DFT results

| Compound | System | Functional | Remark | Result |
|---|---|---|---|---|
| HfSiO₄ in non-crystalline form | one triplet O2 molecule, one cell's permeation bottleneck, inside a 3 Hf/4 Si/7 O ring, center 1.88 Å from the nearest original glass atom position, tightest contact 2.37 Å from O to O | r2SCAN on r2SCAN+rVV10 geometries | not checked against measurements; a learned potential made the glass; bonds of the glass change; the search can miss sites where the gas takes an electron or reacts; the energy may include a settling of the glass | percolation barrier for permeation through the glass, measured from the free gas 1.72 eV; overall diffusion barrier along the optimal minimum-energy path (MEP) through the glass, referenced to the lowest-energy site 1.60 eV |
| amorphous Si₄₂C₁₀O₆₄ cell representing H-free SiOC with 9 at.% C | one Kr atom, diffusion bottleneck of a single cell, in an Si10C1O9 ring, centered 2.31 Å from the closest atom of the guest-free glass, closest contact d(Kr–O) = 2.62 Å | rev-vdW-DF2 on r2SCAN+rVV10 geometries | not checked against measurements; the glass is a bond-switching model | percolation barrier for permeation through the glass, measured from the free gas 1.50 eV; overall diffusion barrier along the optimal minimum-energy path (MEP) through the glass, referenced to the lowest-energy site 1.84 eV |
| OSG network (SiCOH) of composition Si₃₂C₁₆O₄₈H₃₂ whose bridging units are 25% CH₂ | one CO molecule, at the bottleneck of one cell, ring of 7 Si, 1 C and 6 O atoms, centered 2.02 Å from the nearest atom of the unperturbed glass, shortest contact O–H 2.13 Å | PBE0-D3(BJ) on r2SCAN+rVV10 geometries | not checked against measurements; the glass is a bond-switching model | percolation barrier for permeation through the glass, measured from the free gas 1.03 eV; overall diffusion barrier along the optimal minimum-energy path (MEP) through the glass, referenced to the lowest-energy site 1.35 eV |
| SiO₂ in non-crystalline form | one CO2 molecule, passing through a ring of 9 Si and 9 O at one periodic cell's bottleneck, centred 2.4 Å from the nearest atom of the undisturbed structure, closest contact 2.53 Å between C of the gas and O of the glass | r2SCAN on r2SCAN+rVV10 geometries | not checked against measurements; a learned potential made the glass | percolation barrier for permeation through the glass, measured from the free gas 0.19 eV; overall diffusion barrier along the optimal minimum-energy path (MEP) through the glass, referenced to the lowest-energy site 0.40 eV |
| B/P co-doped amorphous silica (3 B and 2 P per 14 Si, Si₂₈B₆P₄O₇₅ supercell) | one Ne atom, bottleneck ring of one model cell (7 Si, 1 B, 3 P, 11 O), center-to-nearest-atom distance 2.42 Å in the undisturbed glass, minimum contact distance 2.53 Å (Ne···O) | PBE0-D3(BJ) on r2SCAN+rVV10 geometries | not checked against measurements; the glass is a bond-switching model | percolation barrier for permeation through the glass, measured from the free gas 0.25 eV; overall diffusion barrier along the optimal minimum-energy path (MEP) through the glass, referenced to the lowest-energy site 0.31 eV |
| amorphous Si₄₀C₄₄H₆₀ (SiC:H, [H] = 42 at.%) | one triplet O2 molecule, in the limiting constriction of one cell, whose centre lies 1.66 Å from the nearest atom of the undistorted network, shortest contact 1.99 Å for O···H | PBE0-D3(BJ) on r2SCAN+rVV10 geometries | not checked against measurements; the glass is a bond-switching model; the search can miss sites where the gas takes an electron or reacts | percolation barrier for permeation through the glass, measured from the free gas 0.89 eV; overall diffusion barrier along the optimal minimum-energy path (MEP) through the glass, referenced to the lowest-energy site 0.90 eV |
| non-crystalline SiOCN with 11 atom % H (represented by Si₄₀O₄₀N₁₈C₁₀H₁₄) | one CH4 molecule, at one cell's bottleneck, in a ring of 8 Si, 1 C, 2 N and 5 O atoms, centred 2.04 Å from the nearest atom of the undisturbed glass, closest contact H to H 1.89 Å | r2SCAN on r2SCAN+rVV10 geometries | not checked against measurements; the glass is a bond-switching model | percolation barrier for permeation through the glass, measured from the free gas 0.82 eV; overall diffusion barrier along the optimal minimum-energy path (MEP) through the glass, referenced to the lowest-energy site 0.88 eV |
| organosilicate glass (SiCOH) with one methyl group to three Si (modelled as Si30C10O55H30) | one NH3 molecule, at one cell's bottleneck, centred 1.92 Å from the nearest atom of the undisturbed glass, closest contact N to H 2.20 Å | r2SCAN on r2SCAN+rVV10 geometries | not checked against measurements; the glass is a bond-switching model | percolation barrier for permeation through the glass, measured from the free gas 0.06 eV; overall diffusion barrier along the optimal minimum-energy path (MEP) through the glass, referenced to the lowest-energy site 0.22 eV |
| amorphous Si₃₆N₂₂C₂₈H₅₄ (SiCN:H, [H] = 39 at.%) | one HF molecule, at the limiting aperture of a single model cell, centered 2.38 Å from the closest atom of the undeformed glass, with a nearest contact of 1.96 Å from diffusant H to network H | r2SCAN on r2SCAN+rVV10 geometries | not checked against measurements; the glass is a bond-switching model; for the intact gas, which may also react with the glass; the barrier is only a lower bound for its path; the top is approximate, as no saddle converged | percolation barrier for permeation through the glass, measured from the free gas -0.16 eV; overall diffusion barrier along the optimal minimum-energy path (MEP) through the glass, referenced to the lowest-energy site 0.51 eV |
| non-crystalline SiBCN with 8 atom % H (represented by Si₂₈B₂₄N₅₄C₈H₁₀) | one Kr atom, bottleneck ring of one model cell (3 Si, 4 B, 1 C, 6 N), center-to-nearest-atom distance 1.44 Å in the undisturbed glass, minimum contact distance 2.46 Å (Kr···H) | rev-vdW-DF2 on r2SCAN+rVV10 geometries | not checked against measurements; the glass is a bond-switching model; bonds of the glass change | percolation barrier for permeation through the glass, measured from the free gas 3.41 eV; overall diffusion barrier along the optimal minimum-energy path (MEP) through the glass, referenced to the lowest-energy site 3.85 eV |
| Al₂O₃ in non-crystalline form | one Ar atom, passing through a ring of 5 Al and 5 O at one periodic cell's bottleneck, centred 1.87 Å from the nearest atom of the undisturbed structure, closest contact 2.41 Å between Ar of the gas and O of the glass | rev-vdW-DF2 on r2SCAN+rVV10 geometries | not checked against measurements; a learned potential made the glass; bonds of the glass change | percolation barrier for permeation through the glass, measured from the free gas 5.18 eV; overall diffusion barrier along the optimal minimum-energy path (MEP) through the glass, referenced to the lowest-energy site 4.23 eV |
| Si₄O₅N₂ in non-crystalline form | one Ar atom | PBE0-D3(BJ) on r2SCAN+rVV10 geometries | not checked against measurements; a learned potential made the glass | median permeation barrier over 5 cells (highest point on the lowest-barrier path through the glass, relative to the free gas) 2.24 eV; overall diffusion barrier along the optimal minimum-energy path (MEP) through the glass, referenced to the lowest-energy site (5-cell median) 2.48 eV |
| Si₂₇C₁₈O₄₅H₅₄ model of organosilicate glass (SiCOH) with a methyl-to-silicon ratio of 2:3 | one CH4 molecule, at the limiting aperture of a single model cell, centered 1.98 Å from the closest atom of the undeformed glass, with a nearest contact of 2.02 Å from diffusant H to network H | PBE0-D3(BJ) on r2SCAN+rVV10 geometries | not checked against measurements; the glass is a bond-switching model; one of the path's saddles is unconfirmed, so the barrier may be too low | percolation barrier for permeation through the glass, measured from the free gas 0.02 eV; overall diffusion barrier along the optimal minimum-energy path (MEP) through the glass, referenced to the lowest-energy site 0.30 eV |
| amorphous BN with sp² bonding | one He atom, passing through a ring of 7 B and 7 N at one periodic cell's bottleneck, centred 2.01 Å from the nearest atom of the undisturbed structure, closest contact 2.16 Å between He of the gas and N of the glass | r2SCAN+rVV10 | not checked against measurements; the glass is a bond-switching model | percolation barrier for permeation through the glass, measured from the free gas 1.05 eV; overall diffusion barrier along the optimal minimum-energy path (MEP) through the glass, referenced to the lowest-energy site 1.11 eV; ZPE correction to the permeation barrier 0.07 eV |
| a-SiO₂ (1 OH per 6 Si, Si₃₆O₇₅H₆ supercell) | one triplet O2 molecule, at the limiting aperture of a single model cell, centered 2.37 Å from the closest atom of the undeformed glass, with a nearest contact of 2.64 Å from diffusant O to network O | rev-vdW-DF2 on r2SCAN+rVV10 geometries | not checked against measurements; the glass is a bond-switching model; the search can miss sites where the gas takes an electron or reacts | percolation barrier for permeation through the glass, measured from the free gas 0.26 eV; overall diffusion barrier along the optimal minimum-energy path (MEP) through the glass, referenced to the lowest-energy site 0.55 eV |
| Si₂₂C₂₂O₃₃H₆₆ supercell representing low-k OSG (SiCOH) with one terminal methyl per Si | one Ar atom, in the limiting constriction of one cell, whose centre lies 1.66 Å from the nearest atom of the undistorted network, shortest contact 2.53 Å for Ar···H | r2SCAN+rVV10 | not checked against measurements; the glass is a bond-switching model; the gas only turns or shifts at the saddle; one of the path's saddles is unconfirmed, so the barrier may be too low | percolation barrier for permeation through the glass, measured from the free gas 0.25 eV; overall diffusion barrier along the optimal minimum-energy path (MEP) through the glass, referenced to the lowest-energy site 0.43 eV; ZPE correction to the permeation barrier 0.01 eV |
| phosphosilicate glass with one P to eight Si (modelled as Si32P4O74) | one CH4 molecule, at one cell's bottleneck, centred 2.08 Å from the nearest atom of the undisturbed glass, closest contact H to O 2.08 Å | r2SCAN on r2SCAN+rVV10 geometries | not checked against measurements; the glass is a bond-switching model | percolation barrier for permeation through the glass, measured from the free gas 1.42 eV; overall diffusion barrier along the optimal minimum-energy path (MEP) through the glass, referenced to the lowest-energy site 1.51 eV |
| a-Si:H with C_H = 10 at.% (simulation cell: H₁₂Si₁₀₈) | one Ne atom, at the bottleneck of one cell, 8-membered Si ring, centered 1.15 Å from the nearest atom of the unperturbed glass, shortest contact Ne–H 2.02 Å | rev-vdW-DF2 on r2SCAN+rVV10 geometries | not checked against measurements; a learned potential made the glass; the top is approximate, as no saddle converged | percolation barrier for permeation through the glass, measured from the free gas 2.21 eV; overall diffusion barrier along the optimal minimum-energy path (MEP) through the glass, referenced to the lowest-energy site 2.32 eV |
| F-doped silicon oxide (SiOF) with 7 at.% F (amorphous Si₃₆F₈O₆₈ model) | one Ne atom, in the limiting constriction of one cell, whose centre lies 2.44 Å from the nearest atom of the undistorted network, shortest contact 2.61 Å for Ne···F | rev-vdW-DF2 on r2SCAN+rVV10 geometries | not checked against measurements; the glass is a bond-switching model; the top is approximate, as no saddle converged | percolation barrier for permeation through the glass, measured from the free gas 0.10 eV; overall diffusion barrier along the optimal minimum-energy path (MEP) through the glass, referenced to the lowest-energy site 0.20 eV |
| amorphous Si3N4 | one H2 molecule, at one cell's bottleneck, in a ring of 4 Si and 4 N atoms, centred 1.65 Å from the nearest atom of the undisturbed glass, closest contact H to N 1.89 Å | rev-vdW-DF2 on r2SCAN+rVV10 geometries | not checked against measurements; a learned potential made the glass; for the intact gas, which may also react with the glass | percolation barrier for permeation through the glass, measured from the free gas 3.18 eV; overall diffusion barrier along the optimal minimum-energy path (MEP) through the glass, referenced to the lowest-energy site 2.80 eV |